DFT results

Within PBEsol on HSE06 geometries, S on O's site in wurtzite ZnO (P63mc) (charge +1, spin 1/2, about C1 symmetry, nucleus: Zn with 3 O at 1.93 to 1.94 Å and 1 S at 2.28 Å, 2.28 Å from the atom with the most spin, the lower in isotropic coupling's size of 2 such) (remark: this charge is never the stable one; not fully relaxed; probably depends on the cell's size; sensitive to the k-mesh; the isotropic part lacks core polarization) is found to have an a<sub>iso</sub>(⁶⁷Zn) of -5.38 MHz and a ⁶⁷Zn dipolar hyperfine coupling T (A∥ = a<sub>iso</sub> + 2T) of 1.50 MHz. Within DD-PBE0 on HSE06 geometries, the F-Zn pair (F<sub>O</sub>–Zn<sub>Al</sub>) in sapphire (Al<sub>2</sub>O<sub>3</sub>) (charge -1, spin 1/2, about C1 symmetry, nucleus: Zn with 3 O at 1.93 to 2.24 Å and 1 F at 2.06 Å, part of the defect and with the most spin) (remark: this charge is never the stable one; the isotropic part lacks core polarization) is found to have an a<sub>iso</sub>(⁶⁷Zn) of 426 MHz and a ⁶⁷Zn dipolar hyperfine coupling T (A∥ = a<sub>iso</sub> + 2T) of 7.59 MHz.